{"compound": "MnIn2IO8", "space_group": "No. 65", "method": "r²SCAN", "hole effective mass along the c axis [m_e]": 7.1, "effective mass of holes in the b direction [m_e]": 7.9, "hole effective mass along the a axis [m_e]": 21}